First-principles data

Within transition-state theory on optB88-vdW//r2SCAN+rVV10, MoO2Cl2 adsorbed on a full inhibitor layer of benzenethiol (bound by PhSH → C6H5* + S* + ½ H2; 2.0 per nm²), less one molecule per cell, on clean molybdenum (110) surface (surface cell area 1.54 nm²) (remark: not checked against measurements; with estimated vibrations) is found to have a Arrhenius activation energy of molecular desorption (400 °C) of 4.55 eV, a log10 of the rate constant of molecular desorption in s⁻¹ (250 °C) of -25.7, a log10 of the rate constant of molecular desorption in s⁻¹ (400 °C) of -15.9 and a log10 of the rate constant of molecular desorption in s⁻¹ (550 °C) of -9.7.